{"formula": "Ru6AgCu", "sg": "No. 12", "xc": "PBEsol", "mean distance from the Ru site to its 12 nearest neighbours [Å]": 2.675}
{"formula": "Co3RuAl2", "sg": "Cm", "xc": "PBEsol", "mean distance from the Ru site to its 12 nearest neighbours [Å]": 2.589}
{"formula": "Pt3AgRu4", "sg": "No. 10", "xc": "PBEsol", "mean distance from the Ru site to its 12 nearest neighbours [Å]": 2.702}
{"formula": "Co3Ru2Cu2", "sg": "C2/m", "xc": "PBEsol", "mean distance from the Ru site to its 12 nearest neighbours [Å]": 2.553}